LAK on r²SCAN geometries predicts that an In atom (neighbours O at 2.02, 2.08, 2.08, 2.11 and 2.31 Å; nearest metal Ga at 3.05 Å; 4.03 Å from the defect) at an O vacancy (charge +1; the missing O was bonded to 2 In, 1 Ga and 1 Zn; nearest metals Ga at 1.6 Å, In at 2.2 Å, In at 2.3 Å, Zn at 2.6 Å and Ga at 3.2 Å) in a-In–Ga–Zn–O with cation ratio In:Ga:Zn = 3:1:1 (remark: not checked against measurements; a learned potential made the glass; the structure isn't a minimum in HSE06; it may ionize in a larger cell; the isotropic part lacks core polarization; this form is never the stable one in HSE06) has an isotropic hyperfine interaction with the indium-115 nucleus of 59.6 MHz, a smallest-magnitude principal value of the ¹¹⁵In hyperfine tensor of 58.4 MHz, a principal hyperfine parameter Aii of ¹¹⁵In (second largest in magnitude) of 59.6 MHz and a principal ¹¹⁵In hyperfine coupling constant of greatest magnitude of 60.8 MHz. HSE06 on r²SCAN geometries gives an In atom (neighbours O at 2.08, 2.12, 2.12, 2.14 and 2.57 Å; nearest metal Zn at 3.08 Å; 4.21 Å from the defect) at an O vacancy (charge +1; the missing O was bonded to 1 In, 1 Ga and 2 Zn; nearest metals Zn at 1.7 Å, Zn at 2.0 Å, In at 2.3 Å, Ga at 2.9 Å and Ga at 3.7 Å) in amorphous In-Ga-Zn oxide (In:Ga:Zn = 1:1:2) (remark: not checked against measurements; a learned potential made the glass; this method's Ga and In couplings were 30 to 70% too small in two measured radicals; the isotropic part lacks core polarization; this form is never the stable one in HSE06) an isotropic hyperfine interaction with the indium-115 nucleus of 71.5 MHz, a smallest-magnitude principal value of the ¹¹⁵In hyperfine tensor of 70.4 MHz, a principal hyperfine parameter Aii of ¹¹⁵In (second largest in magnitude) of 70.7 MHz and a principal ¹¹⁵In hyperfine coupling constant of greatest magnitude of 73.4 MHz. DFT-r2SCAN gives an In atom (neighbours O at 2.14, 2.15, 2.16, 2.18, 2.20 and 2.33 Å; nearest metal Zn at 3.13 Å; 5.2 Å from the defect) at an O vacancy (charge +1; the missing O was bonded to 2 In and 2 Zn; nearest metals In at 2.0 Å, Zn at 2.0 Å, In at 2.5 Å, Zn at 2.7 Å and Zn at 3.1 Å) in amorphous In-Ga-Zn oxide (In:Ga:Zn = 5:1:6) (remark: not checked against measurements; a learned potential made the glass; it may ionize in a larger cell; this method's Ga and In couplings were 30 to 70% too small in two measured radicals; the isotropic part lacks core polarization; this form is never the stable one in HSE06) an isotropic hyperfine interaction with the indium-115 nucleus of 278 MHz, a smallest-magnitude principal value of the ¹¹⁵In hyperfine tensor of 273 MHz, a principal hyperfine parameter Aii of ¹¹⁵In (second largest in magnitude) of 273 MHz and a principal ¹¹⁵In hyperfine coupling constant of greatest magnitude of 289 MHz. LAK on r²SCAN geometries predicts that an In atom (neighbours O at 2.06, 2.10, 2.16, 2.24, 2.27 and 2.36 Å; nearest metal Ga at 3.15 Å; 5.46 Å from the defect) at an O vacancy (charge +1; the missing O was bonded to 1 In and 2 Ga; nearest metals Ga at 1.7 Å, In at 2.1 Å, Ga at 2.3 Å, Ga at 3.2 Å and Ga at 3.7 Å) in a-In–Ga–Zn–O with cation ratio In:Ga:Zn = 2:3:1 (remark: not checked against measurements; a learned potential made the glass; the isotropic part lacks core polarization; this form is never the stable one in HSE06) has an isotropic hyperfine interaction with the indium-115 nucleus of 45.0 MHz, a smallest-magnitude principal value of the ¹¹⁵In hyperfine tensor of 42.7 MHz, a principal hyperfine parameter Aii of ¹¹⁵In (second largest in magnitude) of 43.0 MHz and a principal ¹¹⁵In hyperfine coupling constant of greatest magnitude of 49.4 MHz.